| Formula | Symmetry | Theory | Result |
|---|---|---|---|
| Si₂Th₃ | P4/mbm | DFT (LDA) | net magnetic moment 0.00 μB/atom |
| thiospinel CuRh₂S₄ | - | SCAN | formation energy -0.59 eV/atom |